Simulation summary

At the RPBE level, YRu3SnSi in #187 (under biaxial strain of +3.6% in the (0001) plane) (remark: doubtful) shows a DOS within ~0.2 eV of EF of 1.071 states/eV per atom.